Calculated properties

Li₂O₆PdTe (R3, no. 146); r2SCAN; E_form: -1.34 eV/atom
orthorhombic NaClO4 (Cmcm); optB86b-vdW; E_form: -0.66 eV/atom; vs experimental value: formation enthalpy -383.3 kJ/mol (298 K)
carbon subsulfide (Cmce, no. 64); rev-vdW-DF2; E_form: 0.65 eV/atom
Ba₃MnS₅ (P6₃/m, no. 176); r2SCAN; mass per unit volume: 4.49 g/cm3; E_hull (compound itself excluded from the hull): 51 meV/atom; E_coh per atom: 4.53 eV/atom